splitting of a free NiF(OH) molecule into neutral Ni(OH) and F fragments; PBE0-D3(BJ)//ωB97X-D3(BJ) (remark: not checked against measurements); bond dissociation energy at 0 K: 5.06 eV
splitting of a free AsO2Br molecule into neutral AsOBr and O fragments; r2SCAN-D4//ωB97X-D3(BJ) (remark: not checked against measurements); bond dissociation energy at 0 K: 3.01 eV
gas-phase dissociation SiMe2(SH) → SiMe(SH) + CH3; r2SCAN-D4//ωB97X-D3(BJ) (remark: not checked against measurements); bond dissociation energy at 0 K: 2.29 eV
dissociation of gaseous W(N2) into W and N2; r2SCAN-D4//ωB97X-D3(BJ) (remark: not checked against measurements; includes a large, rough spin-orbit shift; a ground state's spin is unsure); bond dissociation energy at 0 K: 0.54 eV
the gas-phase dissociation WHF4 → WF4 + H; B2GP-PLYP-D3(BJ)//ωB97X-D3(BJ) (remark: not checked against measurements); bond dissociation energy at 0 K: 2.26 eV
gas-phase dissociation ZnCl(dmae) → ZnCl + dmae, dmae: 2-dimethylaminoethoxo; B2GP-PLYP-D3(BJ)//ωB97X-D3(BJ) (remark: not checked against measurements); bond dissociation energy at 0 K: 4.38 eV
the gas-phase dissociation SnH2(NMe3) → SnH(NMe3) + H; B2GP-PLYP-D3(BJ)//ωB97X-D3(BJ) (remark: not checked against measurements); bond dissociation energy at 0 K: 2.68 eV
splitting of a free SnOCl molecule into neutral SnO and Cl fragments; r2SCAN-D4//ωB97X-D3(BJ) (remark: not checked against measurements); bond dissociation energy at 0 K: 2.09 eV